DFT results

Q: What does DFT (r2SCAN) give for a (02-21)-oriented Pb3SiO8 surface [P3_221, no. 154] (remark: perhaps lowered by a distortion)?
A: The γ_surf is 0.39 J/m^2.

Task: estimate the DFT (r2SCAN) result for a (043)-oriented Fe3Al2Si4 surface [Cmcm, no. 63] (NM calculation).
Answer: γ_surf 2.11 J/m^2

Task: estimate the DFT (r2SCAN) result for a (11-24)-oriented AuSi surface [P6_3/mmc, no. 194] (remark: perhaps lowered by a distortion).
Answer: γ_surf 0.38 J/m^2

Task: estimate the DFT (r2SCAN) result for a (111)-oriented Th6Cd23 surface [Fm-3m, no. 225].
Answer: γ_surf 0.92 J/m^2

Task: estimate the DFT (r2SCAN) result for a (10-1)-oriented Li2Zn3Ti6O16 surface [P2_1, no. 4].
Answer: γ_surf 0.78 J/m^2

Task: estimate the r2SCAN+rVV10 result for a (10-13)-oriented InSiTe3 surface [P-31m, no. 162].
Answer: γ_surf 0.24 J/m^2

Task: estimate the DFT (r2SCAN) result for a (010)-oriented NaGeTe2 surface [P-1, no. 2].
Answer: γ_surf 0.29 J/m^2

Q: What does r2SCAN+rVV10 give for a (331)-oriented ordered ZnTe0.25S0.75 surface [P-43m, no. 215]?
A: The γ_surf is 0.69 J/m^2.

Q: What does DFT (r2SCAN) give for a (001)-oriented CsTlHg2S4 surface [I222, no. 23]?
A: The γ_surf is 0.15 J/m^2.

Q: What does DFT (r2SCAN) give for a (201)-oriented ScPtAl surface [Pnma, no. 62]?
A: The γ_surf is 1.63 J/m^2.

Task: estimate the DFT (r2SCAN) result for the (10-12) surface of TiVGaN [P-3m1].
Answer: γ_surf 2.09 J/m^2

Q: What does DFT (r2SCAN) give for the (131) face of Li2TiO3 (lithium metatitanate) [C2/m, no. 12]?
A: The γ_surf is 0.87 J/m^2.

Task: estimate the DFT (r2SCAN) result for a (130)-oriented Zr4Ru surface [I4/m, no. 87].
Answer: γ_surf 1.76 J/m^2

Task: estimate the r2SCAN+rVV10 result for a (11-23)-oriented CdIn4Sb4S surface [R3m, no. 160].
Answer: γ_surf 0.60 J/m^2

Q: What does r2SCAN+rVV10 give for a (111)-oriented ZnSnAsP surface [Cc, no. 9]?
A: The γ_surf is 0.96 J/m^2.

Q: What does DFT (r2SCAN) give for the (10-17) surface of Si2BP [R3m]?
A: The γ_surf is 1.17 J/m^2.